DFT results

Crystal & Theory & Remark & Result \\
\hline
N on O's site in amorphous Ga-Zn oxide (Ga:Zn = 5:1) & DD-PBE0 & a learned potential made the glass; not checked against measurements, and a related check on crystals missed; the sites that gave a value needn't be typical & RMS deviation of the O vacancy filling reaction energy from its site average (source ½N$_{2}$, q = +2 unfilled and -1 filled, electron chemical potential at the CBM) 0.74 eV \\
Cl on O's site in amorphous In-Ga oxide (In:Ga = 1:5) & HISS & a learned potential made the glass; not checked against measurements; the sites that gave a value needn't be typical & RMS deviation of the O vacancy filling reaction energy from its site average (source ½Cl$_{2}$, q = +2 unfilled and +1 filled, electron chemical potential at the CBM) 0.77 eV \\
Cl_O in amorphous In-Ga oxide (In:Ga = 1:2) & HISS & a learned potential made the glass; not checked against measurements & RMS deviation of the O vacancy filling reaction energy from its site average (source ½Cl$_{2}$, q = 0 unfilled and +1 filled, electron chemical potential at the CBM) 0.86 eV \\
F on O's site in amorphous Ga-Zn oxide (Ga:Zn = 1:2) & HISS & a learned potential made the glass; not checked against measurements & RMS deviation of the O vacancy filling reaction energy from its site average (source ½F$_{2}$, q = 0 unfilled and +1 filled, electron chemical potential at the CBM) 0.41 eV; RMS deviation of the O vacancy filling reaction energy from its site average (source ½F$_{2}$, q = +2 unfilled and +1 filled, electron chemical potential at the CBM) 0.48 eV \\